Simulation summary

orthorhombic strontium vanadium oxide (SrV2O5) in Pmmn, u: 5.8, j: 0.1, double counting: following, kelvin: 600 / r²SCAN+DMFT at 600 K with U = 5.8 eV and J = 0.1 eV, paramagnetic / maximum single-axis long-lived local moment of the paramagnetic phase from DMFT: 0.90 μ_B / largest equal-time local moment along one axis in DMFT: 1.48 μ_B